Computed values

bare wurtzite ZnO(10-10), ordered monolayer of the thiol C6H6S (R-SH → RS* + H*, R = phenyl, H* on a surface anion) by BEEF-vdW on rev-vdW-DF2 geometries (remark: not checked against measurements; a small difference, which magnifies errors) -> reaction energy per additional molecule as coverage goes from 2.39 to 2.98 nm⁻² (negative if favourable) -2.5 eV, reaction energy per additional molecule as coverage goes from 2.98 to 3.98 nm⁻² (negative if favourable) -1.4 eV
pristine AlN(101̄0), ordered monolayer of the phosphonic acid C4H11O3P (R-PO(OH)2 → RPO3H* + H*, R = butyl, H* on a surface anion) by BEEF-vdW on rev-vdW-DF2 geometries (remark: not checked against measurements; a small difference, which magnifies errors; at one density or more, protons moved, so the layer isn't quite the equation's product; at one density or more, the molecules pull a cation off the surface, and may etch it) -> reaction energy per additional molecule as coverage goes from 3.24 to 4.32 nm⁻² (negative if favourable) -2.9 eV